Compound & Case & Method & Length of the additional Rh-H bond between the two reactants [Å] & Rh-H Mayer bond order (extra bond between the reactants) & q$_{Hirshfeld}$ (first reactant fragment) [e] \\
\hline
encounter complex of RhCl3 and Si2H6 en route to the oxidative-addition product Rh(SiH3)2Cl3 in the gas phase & singlet & ωB97X-D3(BJ) & 1.81 & 0.30 & -0.21 \\